DFT results

DFT-HSE06 predicts that NbTe2I2 (space group C2/m, No. 12) has a theoretical band gap of 0.8 eV.
r²SCAN+rVV10 predicts that K2V2Mo2SiO12 (space group P2_12_12_1, No. 19) has a theoretical band gap of 0.6 eV.
DFT-HSE06 gives InSiAsO6 (space group P312) a theoretical band gap of 4.6 eV.
r²SCANh gives Cu2CdSnTe3Se (space group Cm, No. 8) a theoretical band gap of 0.6 eV.